Simulation summary

PBEsol+SOC gives TiV2Mn (100) [Immm, orthorhombic] (4.4-Å-thick slab) (remark: doubtful) an electron work function of 3.76 eV.

r2SCAN meta-GGA predicts that Pb5S3SeTe [Imm2, orthorhombic] (remark: doubtful) has a me* of 0.17 m₀.

r2SCAN meta-GGA predicts that Nb(Ti) in titanium disilicide (TiSi2) [C2/c, monoclinic] (1 out of 10) has a lattice constant a of 3.527 Å, a b-axis lattice constant of 13.54 Å, a c-axis lattice parameter of 3.574 Å, an average bond length at the dopant site (10 nearest neighbors) of 2.690 Å and a relative change in volume per atom of 0.498 %.

r²SCAN+SOC predicts that P(Te) (site 1 of 2) in Pd13Te3 [Fd-3m, cubic] (1 out of 6) has a density of states within about 0.4 eV of the Fermi energy of 0.566 states/eV per atom.